Calculated properties

With r2SCAN0, we obtain for a vanadium dopant on a titanium site (site 1 of 3) in Pt5Ti5Ge2Si3 (Imm2) (1/10 substitution) a net spin moment of the cell of 1 μB and a largest spin moment on one atom of 1.526 μB.
Calculations on a titanium dopant on an iron site in FeNaFr2Cl6 (Fm-3m) (1/4 substitution) with MS1 (remark: doubtful: the moment doesn't fit the electron count, so bands are partly filled on this k-mesh) yield a net spin moment of the cell of 14.31 μB and a largest spin moment on one atom of 3.959 μB.
Calculations on a neutral In vacancy in ScIn2AlN4 (Amm2) (32-atom cell) with MS0 yield a net spin moment of the cell of 3 μB and a largest spin moment on one atom of 0.563 μB.
With r2SCAN+D3(BJ), we obtain for a silver dopant on a titanium site in anatase TiO2 (I41/amd) (1/10 substitution) a net spin moment of the cell of 1 μB and a largest spin moment on one atom of 0.356 μB.
With PBEsol+U, we obtain for a chromium dopant on a manganese site in MnBaF4 (Cmc21) (1/4 substitution) (remark: not the ground state) a net spin moment of the cell of 19 μB and a largest spin moment on one atom of 4.687 μB.
With GGA-PBEsol, we obtain for a rubidium dopant on a potassium site (12-fold site) in CrK3O8 (I-42m) (1/6 substitution) a net spin moment of the cell of 2 μB and a largest spin moment on one atom of 0.983 μB.
With AM05, we obtain for Ge substituting for Al (site 1 of 5) in InAl5AsSb5 (P3m1) (1 in 20) (remark: doubtful: the moment doesn't fit the electron count, so bands are partly filled on this k-mesh) a net spin moment of the cell of 0.517 μB and a largest spin moment on one atom of 0.096 μB.
Calculations on an yttrium dopant on a magnesium site in rocksaline MoMgN2 (1/8 substitution) with r2SCAN+rVV10 (remark: doubtful: the moment doesn't fit the electron count, so bands are partly filled on this k-mesh) yield a net spin moment of the cell of 0.874 μB and a largest spin moment on one atom of 0.074 μB.
Calculations on an iron dopant on a calcium site in scheelite-type MoCaO4 (I41/a) (1/4 substitution) with GGA-PBEsol yield a net spin moment of the cell of 4 μB and a largest spin moment on one atom of 3.568 μB.
Calculations on Sb substituting for Pt in a sheet of MnPt3O8 (1 in 9) with r2SCAN+rVV10 yield a net spin moment of the cell of 10 μB and a largest spin moment on one atom of 3.179 μB.
Calculations on an iridium dopant on a magnesium site (4-fold site) in Mg2SiO4 (Cmc21) (1/12 substitution) with rev-vdW-DF2 yield a net spin moment of the cell of 0.998 μB and a largest spin moment on one atom of 0.721 μB.
With GGA-PBEsol, we obtain for a neutral Al-on-Mg antisite in MgAl2Se4 (P-42m) (28-atom cell) (remark: doubtful) a net spin moment of the cell of 0.391 μB and a largest spin moment on one atom of 0.007 μB.
With HSE03, we obtain for a magnesium dopant on a nickel site in infinite-layer NiLaO2 (1/8 substitution) a net spin moment of the cell of 0.912 μB and a largest spin moment on one atom of 1.092 μB.
With GGA-PBEsol, we obtain for a neutral H interstitial in K2RuO2F4 (C2/m) (36-atom cell) a net spin moment of the cell of 1 μB and a largest spin moment on one atom of 0.439 μB.
Calculations on a neutral Ge-on-Li antisite (site 2 of 2) in Li2PbGeCl6 (R3) (40-atom cell) with GGA-PBEsol yield a net spin moment of the cell of 1 μB and a largest spin moment on one atom of 0.077 μB.
Calculations on a neutral selenium vacancy defect (site 2 of 2) in VSe2 (P63/mmc) (supercell size: 36 atoms) with HISS (remark: doubtful: the cells may differ in a second way, such as a distortion that only some of them made, so their differences needn't come from the stated change) yield a net spin moment of the cell of 14.5 μB.